Calculated properties

HISS predicts that an As dangling bond (backed by two Ga) with added OH near the interface of Al2O3 on As-terminated GaAs(001) (d = 0.7 Å into GaAs, interface 1: upper As-term. GaAs(001)/Al2O3) (remark: one site in one model; the site was built around H, so may be tight; a lower structure may be missing; the passivant doesn't stay bonded at the defect; the defect moves or rebonds away from this site; not checked against measurements) has a passivation ΔE referenced to molecular O2 and H2, midgap Fermi level of GaAs, negative if exothermic of -3.80 eV and a passivation energy using H2O, liberating 1/2 H2, negative when exothermic, with E_F at gap centre of GaAs of -1.04 eV. HISS gives a C dangling bond (backed by three Si) with added OH near the interface of Al2O3 on 4H-SiC(0001) (1.1 Å inside 4H-SiC from interface 2, Al2O3/4H-SiC on the (000-1) C face) (remark: one site in one model; the site was built around H, so may be tight; a lower structure may be missing; the passivant also bonds to other atoms; its depth differs with its charge; not checked against measurements) a passivation reaction energy (negative if exothermic) exchanging atoms with O2 molecules and H2 molecules (Fermi level at mid-gap of 4H-SiC) of -2.45 eV and a passivation energy ΔE_pass with H2O as precursor and 1/2 H2 as by-product (negative = exothermic), E_F at midgap of 4H-SiC of 0.31 eV. HSE06 predicts that an N dangling bond (backed by two Si) with added OH near the interface of nitrided SiO2 on Si(001) (z = 2.0 Å into amorphous SiO2, with z = 0 at interface 2) (remark: one site in one model; the site was built around H, so may be tight; a lower structure may be missing; not checked against measurements) has a passivation reaction energy (exothermic negative), exchanging atoms with O2 and H2 gas molecules, Fermi level at mid-gap of silicon of -1.33 eV and a reaction energy for passivation by H2O with release of 1/2 H2 (E_F at Si mid-gap, negative = exothermic) of 1.28 eV.